Computed values

V_O + Cl near the interface of a-HfO2 on a-SiO2, within non-crystalline HfO2, 2.7 Å from interface no. 1
functional: DFT-r2SCAN
remark: one site in one model; includes a wider rearrangement of the stack; a lower structure may be missing; not checked against measurements
Eb(Cl) at constant q = +2 (vs. free Cl atom, Eb > 0 means bound): 0.08 eV
Eb(Cl) at EF = EV of a-HfO2 (vs. free Cl atom, Eb > 0 means bound): 0.19 eV
binding energy Eb referenced to an isolated Cl atom, positive for a bound state, for the Fermi level at the middle of the amorphous HfO2 band gap: 2.41 eV

Si dangling bond (backed by three O) with added Cl near the interface of SiO2 on Si0.5Ge0.5(001) strained to Si, within non-crystalline SiO2, 3.2 Å from interface no. 2
functional: HISS
remark: one site in one model; the site was built around H, so may be tight; a lower structure may be missing; not checked against measurements
Eb(Cl) at constant q = 0 (vs. free Cl atom, Eb > 0 means bound): 4.96 eV
Cl binding energy Eb (free-atom reference, EF at the Si0.5Ge0.5 VBM, positive = bound): 4.96 eV
Eb vs. free Cl atom (EF = Ev + Eg/2 in Si0.5Ge0.5, > 0 if bound): 4.96 eV
energy released on binding a free Cl atom with the Fermi level at the bottom of the Si0.5Ge0.5 conduction band: 4.96 eV

a Si dangling bond (backed by three Si) with added Cl near the interface of HfSiO4 on Si(001), 0.6 Å into the Si from interface 2, the lower (001) face of Si against HfSiO4
functional: DFT-HSE06
remark: one site in one model; the site was built around H, so may be tight; a lower structure may be missing; not checked against measurements
Eb(Cl) at constant q = 0 (vs. free Cl atom, Eb > 0 means bound): 3.82 eV
energy required to remove Cl as a free atom with EF at the top of the Si valence band: 3.73 eV
Eb vs. free Cl atom (EF at Si midgap, positive if bound): 3.82 eV
E_bind (isolated Cl atom reference, EF = E_CBM(Si), > 0 if bound): 3.54 eV

As vacancy with extra Cl near the As-terminated In0.5Ga0.5As(001)/Al2O3 interface, depth 1.1 Å in the In0.5Ga0.5As, upper As-terminated (001) face against Al2O3, interface 1
functional: DFT-HSE06
remark: one site in one model; not checked against measurements
Eb(Cl) at constant q = +2 (vs. free Cl atom, Eb > 0 means bound): 4.31 eV
Eb(Cl) at constant q = +1 (vs. free Cl atom, Eb > 0 means bound): 3.28 eV
Cl binding energy Eb (free-atom reference, EF at the In0.5Ga0.5As VBM, positive = bound): 3.77 eV
Eb vs. free Cl atom (EF = Ev + Eg/2 in In0.5Ga0.5As, > 0 if bound): 3.84 eV
energy released on binding a free Cl atom with the Fermi level at the bottom of the In0.5Ga0.5As conduction band: 3.58 eV